Simulation summary

Within DFT (r2SCAN), Sr3CaHgSi (No. 11) is found to have a modulus of rigidity of 16 GPa and an E of 40 GPa.
Within r2SCAN+rVV10, LiTlSe (No. 156) is found to have a modulus of rigidity of 8 GPa and an E of 20 GPa.
Within DFT-PBEsol, W2Tc5Ge2 (No. 139) is found to have a modulus of rigidity of 106 GPa and an E of 282 GPa.
YSi3O (No. 164) was studied in DFT (r2SCAN), where its modulus of rigidity equals 64 GPa and its E equals 158 GPa.